{"compound": "aluminum nitride (AlN)", "system": "Mg–H complex (Mg(Al)–H(i)), charge +1, spin 1/2, about Cs symmetry, nucleus: N with 3 Al at 1.85 to 1.88 Å and 1 Mg at 1.98 Å, 3.29 Å from the atom with the most spin, mean of 2 alike", "method": "HSE06 hybrid DFT", "principal component of A(¹⁴N) with the smallest absolute value [MHz]": -0.69, "¹⁴N HFC principal value A_ii (second largest in magnitude) [MHz]": -0.70, "¹⁴N HFC tensor principal value of greatest magnitude [MHz]": 8.95, "part of the ¹⁴N hyperfine constant a_iso due to core-electron spin polarization [MHz]": -3.15}
{"compound": "gallium nitride (GaN)", "system": "F–In complex (F(N)–In(Ga)), charge +1, spin 1/2, about Cs symmetry, nucleus: N with 3 Ga at 1.92 to 1.93 Å and 1 In at 2.12 Å, 2.12 Å from the atom with the most spin, mean of 2 alike", "method": "HSE06 hybrid DFT", "remark": "this charge is never the stable one", "principal component of A(¹⁴N) with the smallest absolute value [MHz]": 15.1, "¹⁴N HFC principal value A_ii (second largest in magnitude) [MHz]": 15.2, "¹⁴N HFC tensor principal value of greatest magnitude [MHz]": 24.0, "part of the ¹⁴N hyperfine constant a_iso due to core-electron spin polarization [MHz]": -2.65}